1. diamond cubic Si [Fd-3m], Se on Si's site next to interstitial F, charge 0, C1 but nearly Cs symmetry, atom: the defect's F, with 1 Si as neighbours: r²SCAN (remark: a nearby empty level may soften the modes too much) on-site force constant along the stiffest axis (all other atoms fixed) 31.3 eV/Å², on-site force constant along the intermediate principal axis (all other atoms fixed) 1.49 eV/Å², lowest eigenvalue of the single-atom Hessian (all other atoms frozen) 0.60 eV/Å²
2. TiN(100) (clean surface), intact adsorbed EtOH, coverage 0.86 per nm²: r2SCAN on r2SCAN+rVV10 geometries Φ_(surface+adsorbate) 2.33 eV